{"compound": "Al at the Σ5 symmetric tilt grain boundary on the (210) plane with [001] tilt axis in fcc Rh", "system": "substituting for Rh 3.6 Å from the boundary plane, one solute atom per 0.81 nm²", "method": "DFT-r2SCAN", "remark": "this method missed its lab check", "solute binding energy relative to a substitutional site in bulk Rh, negative if bound [eV]": -0.03}
{"compound": "Cl at the Rh(111)/TaN(0001) coincidence interface with Ta-terminated WC-type TaN", "system": "one solute atom per 1.00 nm², matched at 16:13 surface cells, rotated by 13.9°, TaN strained by 1.5% and 1.5%", "method": "DFT-PBEsol", "remark": "not checked against measurements; an idealized interface, with no sites tried inside the TaN", "E_seg at the most favorable segregation site, relative to a substitutional site in bulk Rh (negative if bound) [eV]": -0.58}